Calculated properties

CdZnS2 (P-4m2), Ga substituting for Cd, 1 in 8
functional: PBEsol
energy of substitution: 0.92 eV

moly disulfide, Re_Mo in a sheet, sublattice concentration 1/12
functional: PBE
remark: doubtful
energy of substitution: 1.82 eV

VZn3 (Pm-3m), Al substituting for Zn, 1 in 24
functional: LDA
energy of substitution: -0.53 eV

In3Ga3PAs5 (#146), Si_In (site 3 of 3), sublattice concentration 1/12
functional: PET-OMat-S (machine-learned potential)
energy of substitution: 0.32 eV

B20 ruthenium monosilicide, Sb_Si, sublattice concentration 1/16
functional: PW91
remark: doubtful: it includes the strain energy of another functional's geometry
energy of substitution: 2.14 eV

α-trisilicon tetranitride (#159), B_Si (site 2 of 2), sublattice concentration 1/12
functional: SevenNet-l3i5 (machine-learned potential)
energy of substitution: 2.53 eV

Ta2NbWC4 (P3m1), Zr substituting for Ta (site 2 of 2), 1 in 8
functional: SevenNet-l3i5 (machine-learned potential)
energy of substitution: -0.52 eV

InGa3Se3S (#156), Al_In, sublattice concentration 1/4
functional: PET-OMAD-S+D3(BJ) (machine-learned potential)
energy of substitution: -0.66 eV

ThSiO4 (I41/amd), Y substituting for Th, 1 in 8
functional: r2SCAN
energy of substitution: 3.69 eV

Sb4S3Te3, Bi_Te (site 1 of 3) in a sheet, sublattice concentration 1/6
functional: PET-OMat-S (machine-learned potential)
energy of substitution: 1.24 eV

gamma-trigermanium tetranitride, In_Ge (4-fold site), sublattice concentration 1/12
functional: PET-OMat-S+D3(BJ) (machine-learned potential)
energy of substitution: 1.77 eV

ZnInAlO4 (Imma), Cd substituting for In, 1 in 4
functional: LDA
remark: doubtful: it includes the strain energy of another functional's geometry
energy of substitution: 3.02 eV

NiAl (R-3m), Sn substituting for Al, 1 in 16
functional: PET-OMAD-S (machine-learned potential)
energy of substitution: 1.13 eV

Y2Al3SnSi (#8), Sb_Sn, sublattice concentration 1/4
functional: r2SCAN
energy of substitution: -0.28 eV

spinel sodium wolframate, Mo_W, sublattice concentration 1/4
functional: PBE
remark: doubtful
energy of substitution: 0.43 eV

GaAl3O6 (#146), Hg_Al (site 3 of 3), sublattice concentration 1/12
functional: PET-OMat-S (machine-learned potential)
energy of substitution: 9.65 eV